Computed values

Formula; Space group; System; Theory; Result
TiSi; #63; -; r2SCAN meta-GGA; states at the Fermi level 0.31 per eV per atom
GaIrMg₂Ba; #123; 193Ir Mössbauer resonance; r2SCAN meta-GGA; isomer shift against Ir metal (Ir) 0.52 mm/s